Computed values

Cr4NaO2N3 (R-3m) was studied in r²SCAN, where its net magnetic moment μ equals 0.00 μ_B/atom. Within GGA-PBE, W2Ti2Zr (I4/mmm) is found to have a net magnetic moment μ of 0.00 μ_B/atom. Within r²SCAN, LuHSe (P-6m2) is found to have a net magnetic moment μ of 0.00 μ_B/atom. Within GGA-PBEsol, TiH (I-4m2) is found to have a net magnetic moment μ of 0.00 μ_B/atom. Within r2SCAN+U, LiMn2O2(AsO4) (P-1) is found to have a net magnetic moment μ of 0.00 μ_B/atom. ReMoRbAs2 (Amm2) was studied in r²SCAN, where its net magnetic moment μ equals 0.00 μ_B/atom. Mn2Ca3N2F4 (Immm) was studied in HSE, where its net magnetic moment μ equals 0.00 μ_B/atom. Within GGA-PBE, CdHgGd (P63/mmc) is found to have a net magnetic moment μ of 2.45 μ_B/atom.